DFT results

When BaCa2Ag (Immm) is calculated with DFT (r2SCAN), the Ba 5p electron count per atom (filled states) is 6.0, the occupied Ba 5p band centre relative to EF is -14.43 eV, the Ag 4d electron count per atom (filled states) is 9.9 and the occupied Ag 4d band centre relative to EF is -4.90 eV.

When YPtAu (Cmcm) is calculated with DFT (r2SCAN), the Y 4d electron count per atom (filled states) is 2.0, the occupied Y 4d band centre relative to EF is -3.00 eV, the Pt 5d electron count per atom (filled states) is 9.1, the occupied Pt 5d band centre relative to EF is -3.21 eV, the Au 5d electron count per atom (filled states) is 9.7 and the occupied Au 5d band centre relative to EF is -4.36 eV.

When Na2TlYCl6 (R-3) is calculated with r2SCAN+rVV10, the Tl 6s electron count per atom (filled states) is 2.0, the band center ε_6s − E_VBM of occupied Tl states is -2.67 eV, the Tl 6p electron count per atom (filled states) is 0.7, the Y 4d electron count per atom (filled states) is 1.6, the Cl 3p electron count per atom (filled states) is 5.6 and the band center ε_3p − E_VBM of occupied Cl states is -1.73 eV.

When RhPdSb (P4/nmm) is calculated with DFT (r2SCAN), the Sb 5p electron count per atom (filled states) is 3.2 and the occupied Sb 5p band centre relative to EF is -4.38 eV.

When Pd12ZnBi3 (P4/mmm) is calculated with DFT (r2SCAN), the Bi 6p electron count per atom (filled states) is 2.9 and the occupied Bi 6p band centre relative to EF is -4.78 eV.

We ran r2SCAN+U on LiFePuO6 (P42nm) and found that its Fe 3d electron count per atom (filled states) is 5.6, its band center ε_3d − E_VBM of occupied Fe states is -5.46 eV, its Pu 6d electron count per atom (filled states) is 1.6, its band center ε_6d − E_VBM of occupied Pu states is -3.77 eV, its Pu 5f electron count per atom (filled states) is 4.7 and its band center ε_5f − E_VBM of occupied Pu states is -2.19 eV.

We ran DFT (r2SCAN) on Sc2Ag4In (R-3m) and found that its Sc 3d electron count per atom (filled states) is 1.9, its occupied Sc 3d band centre relative to EF is -1.82 eV, its Ag 4d electron count per atom (filled states) is 9.8, its occupied Ag 4d band centre relative to EF is -5.07 eV, its In 5s electron count per atom (filled states) is 1.3 and its occupied In 5s band centre relative to EF is -6.02 eV.

When Ba2NiPt (R3m) is calculated with r2SCAN+rVV10, the Ba 5p electron count per atom (filled states) is 6.0, the occupied Ba 5p band centre relative to EF is -14.06 eV, the Ni 3d electron count per atom (filled states) is 9.0, the occupied Ni 3d band centre relative to EF is -1.54 eV, the Pt 5d electron count per atom (filled states) is 9.3 and the occupied Pt 5d band centre relative to EF is -3.42 eV.

We ran r2SCAN+rVV10 on Cs2LiTiSb2 (Ibam) and found that its Sb 5p electron count per atom (filled states) is 4.4 and its band center ε_5p − E_VBM of occupied Sb states is -1.61 eV.

When Sr2RhTiO6 (C2/m) is calculated with DFT (r2SCAN), the Rh 4d electron count per atom (filled states) is 6.9, the occupied Rh 4d band centre relative to EF is -3.68 eV, the Ti 3d electron count per atom (filled states) is 2.1, the occupied Ti 3d band centre relative to EF is -4.25 eV, the O 2p electron count per atom (filled states) is 5.0 and the occupied O 2p band centre relative to EF is -3.37 eV.

We ran DFT (r2SCAN) on LaRhIrGa2 (P4/nmm) and found that its La 5d electron count per atom (filled states) is 1.9, its occupied La 5d band centre relative to EF is -2.92 eV, its La 4f electron count per atom (filled states) is 0.2, its occupied La 4f band centre relative to EF is -1.95 eV, its Rh 4d electron count per atom (filled states) is 8.4 and its occupied Rh 4d band centre relative to EF is -2.49 eV.

We ran DFT (r2SCAN) on MgScInS4 (Imma) and found that its Sc 3d electron count per atom (filled states) is 1.5, its In 5s electron count per atom (filled states) is 0.9, its band center ε_5s − E_VBM of occupied In states is -6.43 eV, its In 5p electron count per atom (filled states) is 1.5, its S 3p electron count per atom (filled states) is 5.0 and its band center ε_3p − E_VBM of occupied S states is -1.94 eV.

When RbGa2I8 (C2/m) is calculated with r2SCAN+rVV10, the Rb 4p electron count per atom (filled states) is 6.0, the band center ε_4p − E_VBM of occupied Rb states is -10.41 eV, the Ga 4s electron count per atom (filled states) is 1.1, the band center ε_4s − E_VBM of occupied Ga states is -7.11 eV, the Ga 4p electron count per atom (filled states) is 1.8 and the I 5p electron count per atom (filled states) is 5.2.

We ran DFT (r2SCAN) on BaLaAgO3 (P21/m) and found that its La 4f electron count per atom (filled states) is 0.2, its band center ε_4f − E_VBM of occupied La states is -0.89 eV, its O 2p electron count per atom (filled states) is 5.0 and its band center ε_2p − E_VBM of occupied O states is -1.42 eV.

We ran r2SCAN+U on MgV4O10·4H2O (P-1) and found that its V 3d electron count per atom (filled states) is 3.0, its band center ε_3d − E_VBM of occupied V states is -4.20 eV, its O 2p electron count per atom (filled states) is 4.9, its band center ε_2p − E_VBM of occupied O states is -4.06 eV, its H 1s electron count per atom (filled states) is 0.3 and its band center ε_1s − E_VBM of occupied H states is -8.28 eV.

When LiGaI3 (P21/m) is calculated with r2SCAN+rVV10, the Ga 4s electron count per atom (filled states) is 1.1, the band center ε_4s − E_VBM of occupied Ga states is -6.06 eV, the Ga 4p electron count per atom (filled states) is 1.8, the I 5p electron count per atom (filled states) is 5.3 and the band center ε_5p − E_VBM of occupied I states is -1.60 eV.